Computed values

Within r2SCAN+rVV10, a surface Mo atom (bonded to 10 Mo, and to 2 Cl of the adsorbate; 0.1 Å above the adsorbate-free surface's top heavy atom) beside reacted SiCl2 (split into Si (on Mo) and 2 × Cl (on Mo)) on clean Mo(110) (at a coverage of 0.89/nm²) (remark: other products may be lower) is found to have a Mo-Mo bond length (min) of 2.72 Å, a length of the longest molybdenum–molybdenum bond of 3.14 Å, a length of the shortest molybdenum–chlorine bond to the adsorbate of 2.59 Å and a longest surface–adsorbate Mo–Cl bond of 2.60 Å.